Simulation summary

Task: estimate the r²SCAN result for La2Ag2SnSi in P3m1.
Answer: abs. cross section per particle volume (small sphere in water, 400–700 nm) 17 μm²/μm³ and abs. cross section per particle volume (small sphere in water, 700–1350 nm) 3.0 μm²/μm³